Calculated properties

At the DFT-r2SCAN level, interstitial H in amorphous In-Ga oxide (In:Ga = 2:1) (charge +1, as a hydroxyl whose O is bonded to Ga at 1.91 Å, In at 2.32 Å, with the next O 2.25 Å from H) (remark: a learned potential made the glass; this method's wavenumbers just missed their lab check) shows a calculated harmonic O-H stretch frequency of 3626 cm⁻¹, an O–H bond distance of 0.973 Å and a H Bader charge of 0.60 e.
According to a mean-field microkinetic model on r2SCAN+rVV10//rev-vdW-DF2 (worse than guessing on published processes), thermal ALD of TiSi2 on Si-terminated C49-TiSi2(021) (axes a < c < b) from TiI4, then Si3H8 (doses: 10 Pa for 2 s then 100 Pa for 10 s, with 5 s purges) (remark: this model missed its lab check; some by-products' volatility is assumed; self-limited growth) has a net Si gain per ALD cycle at a substrate temperature of 400 °C of 1.3 atoms/nm² and a net Ti gain per ALD cycle at a substrate temperature of 400 °C of 0.67 atoms/nm².
At the LAK with a full core hole on r2SCAN geometries level, an O atom (of a hydroxyl; neighbours In at 2.13 Å (which has 6 O), In at 2.18 Å (6 O), In at 2.25 Å (6 O); H at 0.975 Å; 0.98 Å from the defect) at interstitial H (charge +1; as a hydroxyl; nearest metals In at 2.4 Å, In at 2.5 Å, In at 2.6 Å, Ga at 3.1 Å and In at 3.1 Å) in amorphous In-Ga-Zn oxide (In:Ga:Zn = 3:1:1) (1 eV broadening, energy scale calibrated to ZnO's measured peak) (remark: not checked against measurements; a learned potential made the glass) shows a cross section at the 1st of 2 maxima in the O K-edge NEXAFS spectrum of 1.73 Mb and an O K-edge XAS intensity at the top of peak 2 of 2 (as a cross section) of 1.15 Mb.
According to r2SCAN+rVV10, the reaction H2S(g) → SH* + H* (dissociative adsorption) at the two atoms of one dimer (bare Si and bare Si) on Si(001)-(2×1):Cl surface, apart from the reacting sites (2.36 nm² supercell) (remark: not checked against measurements) has an adsorption energy prior to reaction, negative for binding of -1.17 eV and a reaction energy ΔE, separated reactants → product of -2.81 eV.